| Formula | Space group | Case | measured | Method | Remark | Result |
|---|---|---|---|---|---|---|
| Cu | - | (110) film, about 10 Å thick, with Fe for the outermost Cu | - | DFT (LDA) | - | spin polarization near the Fermi level -58.62 %; maximum spin magnetic moment on a single atom 2.949 Bohr magnetons |
| rocksalt NiO | - | neutral vacant Ni site (VNi), 32-site supercell | - | vdW-DF2 | - | spin polarization near the Fermi level 2.16 % |
| HoS (110) | Fm3̄m | 3.9 Å thick film | - | DFT-PBEsol | - | spin polarization near the Fermi level -95.96 %; maximum spin magnetic moment on a single atom 3.330 Bohr magnetons |
| B2 RhFe | Pm3̄m | - | ordered moment 3.2 μB (CsCl type, for Fe, ferromagnetic phase, neutron diffraction) | DFT-PBEsol | - | spin polarization near the Fermi level -52.34 %; maximum spin magnetic moment on a single atom 3.129 Bohr magnetons; isotropically averaged Drude plasma energy 5.919 eV; direction-averaged ρλ 7.405 10⁻¹⁶ Ω m² |
| L10 NiFe | - | - | Fe0.5Ni0.5 (alloy, Fm-3m): ordered moment 2.54 μB (single crystal, for Fe, 300 K, disordered, neutron scattering) | DFT-PBEsol | - | spin polarization near the Fermi level -37.17 %; maximum spin magnetic moment on a single atom 2.625 Bohr magnetons |
| VAlSe₄ | P2/m | two-dimensional crystal, 2L | - | PBE+D3(BJ) | - | spin polarization near the Fermi level 36.94 %; maximum spin magnetic moment on a single atom 0.225 Bohr magnetons |
| Co₃Nb₃Ge₂Si | P6̄2m | - | - | revPBE | - | spin polarization near the Fermi level -2.31 %; maximum spin magnetic moment on a single atom 0.430 Bohr magnetons |
| PtCo | - | (110) surface slab, t ≈ 11 Å, outermost Pt atoms replaced with Si | - | DFT-PBE | doubtful | spin polarization near the Fermi level -62.11 % |
| ordered MnSi₀.₇₅Ge₀.₂₅ | R3 | As substitutional on Si (AsSi), doped with 8.33% arsenic | - | DFT-PBEsol | doubtful: the average over energy may be far from the value at the Fermi level itself, and can even change the other way | spin polarization near the Fermi level -21.57 % |
| TiMoN2 | P3m1 | - | - | DFT (r2SCAN) | - | spin polarization near the Fermi level -8.58 % |
| SnVS₄ | - | two-dimensional crystal | - | DFT-PBE | - | spin polarization near the Fermi level 57.43 %; maximum spin magnetic moment on a single atom 0.789 Bohr magnetons |
| FeLiAs (100) | P4/nmm | 7.6 Å thick film | - | DFT-PBE | - | spin polarization near the Fermi level -26.69 %; maximum spin magnetic moment on a single atom 2.123 Bohr magnetons |
| IrPtAg2 | Pmm2 | - | - | DFT-PBEsol | - | spin polarization near the Fermi level -4.32 %; maximum spin magnetic moment on a single atom 0.164 Bohr magnetons |
| Ni6CuAu5 | Pmm2 | - | - | DFT (LDA) | doubtful | spin polarization near the Fermi level -25.06 % |
| AgNi (110) | Pm3̄m | 4.2 Å thick film | - | DFT-PBEsol | doubtful | spin polarization near the Fermi level -77.25 % |
| L10 PtFe (110) | P4/mmm | 9.5 Å thick film | - | DFT-PBEsol | doubtful | spin polarization near the Fermi level -51.05 % |